Calculated properties

| Compound | Symmetry | Method | Remark | Transverse sound velocity vt of the polycrystalline aggregate [km/s] | θD^el [K] |
|---|---|---|---|---|---|
| K₂GeSeTe | P2₁/m, No. 11 | GGA-PBEsol | - | 1.448 | 147.2 |
| ordered InAs₀.₂₅P₀.₂₅Sb₀.₅ | Cm, No. 8 | BEEF-vdW | - | 2.049 | 212.4 |
| Ta2AgPd3 | Pm | r²SCAN | - | 2.249 | 299.1 |
| ordered BaMg₁.₅Cd₀.₅Sb₂ | C222, No. 21 | MACE-MPA-0 (machine-learned potential) | - | 1.483 | 156.5 |
| CsRb3Pt2H4 | Amm2 | GGA-PBEsol | - | 1.181 | 137.8 |
| SnCd₂Rb₂Te₄ | C2/m, No. 12 | GGA-PBEsol | - | 1.483 | 149.9 |
| CdZn₂Ge₃As₆ | C2, No. 5 | PET-MAD-S 1.6 (machine-learned potential) | - | 2.509 | 290.2 |
| Sr₄OSe₃ | Pmmm, No. 47 | GGA-PBEsol | - | 2.460 | 272.8 |
| ordered In₀.₂₅Al₀.₇₅As₀.₂₅Sb₀.₇₅ | R3m, No. 160 | GGA-PBEsol | - | 2.477 | 268.2 |
| ordered LaSb₀.₅As₀.₅ | P4/mmm, No. 123 | PET-OMAD-S (machine-learned potential) | - | 1.420 | 151.8 |
| LiMgBO3 | P-1 | GGA-PBEsol | - | 4.305 | 673.7 |
| TiCoNiAl3 | I4/mmm | MACE-MPA-0 (machine-learned potential) | - | 4.022 | 563.6 |
| AlAuV | P6₃/mmc, No. 194 | GGA-PBEsol | not the ground state | 2.524 | 340.2 |
| ordered Cd₀.₅Zn₀.₅Se₀.₂₅S₀.₇₅ | C2, No. 5 | DFT-LDA | - | 2.258 | 269.1 |
| PtYLaGe | Amm2, No. 38 | HSE | - | 2.058 | 235.4 |
| InAl2P3 | Pmn21 | GGA-PBEsol | - | 3.518 | 416.7 |